{"formula": "zinc blende GaAs", "case": "pair made of a vacant arsenic site and a tellurium dopant on an arsenic site (VAs–TeAs), lowest-energy state along the hop path", "xc": "HSE06", "remark": "a rival form or path lies close; the same calculation in r2SCAN missed its lab check", "algebraically smallest eigenvalue of Pij, the elastic dipole tensor, in the -2 charge state with EF at the valence-band edge (positive if the crystal expands) [eV]": -7.1, "second-largest principal value of the elastic dipole tensor Pij at q = -2 with the Fermi level at the valence band edge (positive sign for expansion) [eV]": 3.6, "largest principal value of the elastic dipole tensor in charge state -2 with the Fermi level at the VBM (positive for lattice expansion) [eV]": 4.9}
{"formula": "amorphous In-Zn oxide (In:Zn = 1:2)", "case": "Zn atom (bonded to 4 O; 3.82 Å from the defect) at interstitial H (charge -1; as a hydroxyl; nearest metals Zn at 2.2 Å, Zn at 2.4 Å, Zn at 2.5 Å, In at 2.7 Å and In at 2.7 Å)", "xc": "HSE06 on r2SCAN geometries", "remark": "such values missed their lab check; a learned potential made the glass; metals trap two of the electrons, and in HSE06 such forms are almost never as stable as charge +1; includes a lasting rearrangement of the glass; the sign means little, as η is near 1", "⁶⁷Zn quadrupolar coupling constant C_Q [MHz]": 23.2}
{"formula": "amorphous In-Ga-Zn oxide (In:Ga:Zn = 1:2:1)", "case": "Zn atom (bonded to 4 O; 3.12 Å from the defect) at an O vacancy with one H 3.9 Å away (charge -1; as H on metal; the missing O was bonded to 1 In and 2 Ga; the metals nearest to the vacant site are In at 1.4 Å, Ga at 1.7 Å, Zn at 2.2 Å, Ga at 2.8 Å and Zn at 3.6 Å)", "xc": "LAK on r2SCAN geometries", "remark": "such values missed their lab check; a learned potential made the glass; metals trap two of the electrons, and in HSE06 such forms are almost never as stable as charge +1", "⁶⁷Zn quadrupolar coupling constant C_Q [MHz]": 13.7}
{"formula": "NiAl", "sg": "Pm-3m", "case": "I bound to the Al vacancy, I coordinated by 8 Ni and 6 Al", "xc": "RPBE on rescaled r2SCAN geometries", "remark": "not checked against measurements; the lowest interstitial has a host atom off its site, which may take a high barrier to reach; the small cell strains the interstitial, raising its energy; the lone vacancy reconstructs, with one Ni atom moved from its own site to a site of Al", "Eb of interstitial I to the vacancy (no ZPE, Eb > 0 for attraction) [eV]": 6.26, "trapping energy of interstitial iodine at the vacancy (positive if trapping is favourable, including r2SCAN zero-point energy) [eV]": 6.25}
{"formula": "amorphous ternary oxide containing gallium and zinc in a mole ratio of 1 to 2", "case": "O atom (bonded to 1 Ga and 3 Zn; 3.60 Å from the defect) at interstitial H (charge -1; as H on metal; nearest metals Zn at 1.6 Å, Zn at 1.6 Å, Ga at 3.0 Å, Zn at 3.5 Å and Zn at 3.6 Å)", "xc": "HSE06 on r2SCAN geometries", "remark": "such values missed their lab check; a learned potential made the glass; usually not the lowest form at this charge; includes a lasting rearrangement of the glass", "¹⁷O quadrupole coupling constant (C_Q) [MHz]": -2.80}
{"formula": "silanol-terminated SiO2 (α-cristobalite, (101) face) with 4.9 single ≡Si–OH sites per nm²", "case": "Cl atom (in Cl3V; bonded to V; accepting an H bond from O; one of 2 alike) of the adsorbed product of the step O-H* + VCl4 → O-VCl3* + HCl, θ = 0.61 nm⁻²", "xc": "HSE06 ΔSCF on r2SCAN+rVV10 geometries", "remark": "its lab check passed, but had no case like this; the product may have lower forms", "Cl 2p3/2 BE (vs. E_vac of the adsorbate-free surface, one-point calibration to experiment) [eV]": 204.67}
{"formula": "hydroxylated monoclinic HfO2(001) surface (7.6 bridging OH/nm²)", "case": "N atom (in C11H24HfN3; bonded to 2 C and Hf, and to Hf of the surface) of reacted HfCp(NMe2)3 (turned into C11H24HfN3 (with H from the slab, on Hf and O)), θ = 0.95 nm⁻²", "xc": "PBEsol ΔSCF on r2SCAN+rVV10 geometries", "remark": "its lab check passed, but had no case like this; other products may be lower", "N 1s BE (vs. E_vac of the adsorbate-free surface, one-point calibration to experiment) [eV]": 403.47}
{"formula": "amorphous Al2O3 with 7.2 OH groups/nm²", "case": "N atom (in a molecule with no bond to the surface; bonded to 2 C and Si; accepting an H bond from O) of intact adsorbed SiMe3(NEt2), θ = 0.90 nm⁻²", "xc": "HSE06 ΔSCF on r2SCAN+rVV10 geometries", "remark": "not checked against measurements; one small patch, and a learned potential made the glass; the surface is metastable, as it has a lower form", "core-level N 1s binding-energy shift (relative to N bonded to 2 C and Si in gaseous SiMe3(NEt2)) [eV]": 0.21}
{"formula": "adsorbate-free cubic-phase TaN(100) with structural distortion", "case": "C atom (bonded to 3 H and N; one of 4 alike) of intact adsorbed W(NtBu)2(NMe2)2, θ = 0.65 nm⁻²", "xc": "r2SCAN+rVV10", "remark": "the thin slab distorts; the surface is metastable, as it has a lower form; at best metastable, as a reacted form is lower; a bond of the surface opens", "smallest bonded C–H distance [Å]": 1.09, "maximum bond distance r_max(C–H) [Å]": 1.10, "d(C–N) [Å]": 1.47, "vertical offset Δz from the highest non-H atom of the pre-adsorption surface [Å]": 2.4}
{"formula": "TiC", "sg": "Fm-3m", "case": "Nb impurity, chemical-potential range limited by precipitation of the pure elements or by vacancies forming spontaneously, without other compounds as competing phases", "xc": "r2SCAN", "remark": "not checked against measurements", "equilibrium Ea for interstitial diffusion from the ground-state site, Ti-rich [eV]": 11.77, "equilibrium Ea for interstitial diffusion from the ground-state site, C-rich [eV]": 12.57}
{"formula": "InAs (F-43m) at a substitutional N doping level of 5.6×10²⁰ cm⁻³ (As-site dopant fraction x = 3.12%)", "case": "periodically repeated neutral impurity, at the pure host's r2SCAN+rVV10 lattice constants, SOC not included", "xc": "HSE06 on r2SCAN geometries", "remark": "not checked against measurements", "shift of the lowest split CBM level upon doping [eV]": -0.304, "spectral weight of the lowest level of the split conduction band edge [%]": 85, "shift of the second-lowest split CBM level upon doping [eV]": 0.946, "spectral weight carried by the second-lowest level arising from the conduction-band-edge splitting [%]": 10}
{"formula": "bare Ir(111)", "case": "B atom (bonded to 3 C, and to 3 Ir of the surface) of intact adsorbed BMe3, coverage 0.98 per nm²", "xc": "r2SCAN on r2SCAN+rVV10 geometries", "remark": "at best metastable, as a reacted form is lower", "Q_Bader of B (ground state) [e]": 1.80, "final-state Bader charge of B, including the core-hole charge [e]": 0.03, "Bader electrons gained by the adsorbate upon core-hole creation (overestimates the charge transfer)": 0.89}
{"formula": "interstitially incorporated B in amorphous W2C", "case": "geometry-optimized from the largest cavities, site average", "xc": "r2SCAN", "remark": "a learned potential made the glass", "Bader charge of B at its equilibrium site [e]": -0.19, "Bader volume of B at rest [Å³]": 7.7, "on-site magnetic moment of boron in its relaxed configuration [μB]": 0, "separation of the boron atom from its closest neighbor in the relaxed state [Å]": 1.71}
{"formula": "gaseous MoOClBr", "case": "name: bromochlorooxomolybdenum", "xc": "binary-encounter-Bethe (BEB) theory on G0W0 levels//ωB97X-D3(BJ)", "remark": "not checked against measurements", "total electron-impact ionization cross section Q_ion(10 eV) [Å²]": 0.0353, "total electron-impact ionization cross section Q_ion(12 eV) [Å²]": 0.411, "total electron-impact ionization cross section Q_ion(15 eV) [Å²]": 2.28, "total electron-impact ionization cross section Q_ion(20 eV) [Å²]": 5.65, "total electron-impact ionization cross section Q_ion(30 eV) [Å²]": 9.83, "total electron-impact ionization cross section Q_ion(50 eV) [Å²]": 13.0}
{"formula": "transition state of the gas-phase addition Nb((CH3)3CN)(N(CH3)2)3 + CH3OH → Nb((CH3)3CNH)(N(CH3)2)3(CH3O)", "case": "reaction path with 2S+1 = 1", "xc": "ωB97X-D3(BJ)", "imaginary frequency magnitude [1/cm]": 1378, "length of the additional Nb-H bond between the two reactants [Å]": 2.15, "Nb-H MBO (additional reactant–reactant bond)": 0.14, "sum of Hirshfeld atomic charges Σq over the fragment from reactant 1 [e]": 0.15}
{"formula": "m-ZrO2", "case": "cobalt dopant on a zirconium site (CoZr), charge 0, spin 5/2, about C1 symmetry, nucleus: O with 3 Zr at 2.13 to 2.30 Å and 1 Co at 2.15 Å, 2.15 Å from the atom with the most spin", "xc": "HSE06", "PAW-sphere p spin population of the atom [electrons]": 0.065}